| compound | space group | case | method | remark | magnesium-25 quadrupole coupling constant eQV_zz/h [MHz] |
|---|---|---|---|---|---|
| MgO | Fm-3m | B on Mg's site next to Na on Mg's site, charge +1, spin 1/2, about C1 symmetry, nucleus: Mg with 6 O at 2.02 to 2.15 Å, 2.02 Å from the atom with the most spin | r²SCAN on HSE06 geometries | the sign means little, as η is near 1 | -3.75 |